Simulation summary

At the HSE06 level, the (010) surface plane of monoclinic Ni₂Sr₂As₂N (C2/m, #12) (thickness t = 4.0 Å) (remark: doubtful: it includes the strain energy of another functional's geometry) shows a surface energy per unit area of 0.85 J/m2.
At the r2SCAN level, Hᵢ× in nordenskiöldine (CaB₂SnO₆) (simulation box of 40 atoms) (remark: doubtful: the result may have an error that comes from the set-up or the analysis) shows a largest on-site spin moment of 0.135 μ_B.
At the PET-MAD-S 1.6 (machine-learned potential) level, triclinic HfZrPdS₆ (hafnium zirconium palladium sulfide) (P1, #1) shows a K_0 of 28 GPa.
At the rVV10 level, a neutral Mo-on-V antisite in V2WMoS8 (P-6m2) (36-atom cell) shows an electronic density of states near the Fermi level (within about 0.4 eV) of 0.313 states/eV per atom, an electron spin polarization in an energy window around E_F of -14.52 %, a net spin magnetic moment per cell of 2.51 μ_B and a largest on-site spin moment of 0.766 μ_B.
According to HSE06, the (001) surface of ZrPtGa2 (Pnma) (4.9 Å film) has an electronic density of states near the Fermi level (within about 0.2 eV) of 0.425 states/eV per atom.
At the r2SCAN+rVV10 level, the (100) surface plane of monoclinic Co₂Ge₃O₈ (C2/m, #12) (thickness t = 14.3 Å) shows an electron affinity of 3.97 eV.
According to HSE06, the (101̄0) surface plane of trigonal intermetallic Sc₃Pd₂Ni (P3̄m1, #164) (thickness t = 7.9 Å) has an electron work function of 3.25 eV.
According to HSE06, tetragonal YSrO₂I (I4mm, #107) has a volume of 22.8 Å^3/atom.
At the SCAN level, bcc metallic silver shows an electronic density of states near the Fermi level (within about 0.4 eV) of 0.291 states/eV per atom.
At the r2SCAN level, Sr_{Pt}× (4-fold site) in tetragonal Sr₂Pt₃PdSi₄ (strontium platinum palladium silicide) (P4̄m2, #115) (30-site supercell, all Δμ = 0 relative to the elemental phases) shows an energy of formation of 3.35 eV.
According to optB88-vdW, v_{N}× (site 2 of 2) in trigonal TaWN (tantalum tungsten nitride) (P31m, #157) (simulation box of 27 atoms) has an electronic density of states near the Fermi level (within about 0.4 eV) of 0.532 states/eV per atom.
At the PBEsol level, the (010) surface plane of orthorhombic intermetallic Fe₂Pt₃ (Fdd2, #43) (thickness t = 12.9 Å) (remark: doubtful: the cells may differ in a second way, such as a distortion that only some of them made, so their differences needn't come from the stated change) shows an electron work function of 4.73 eV.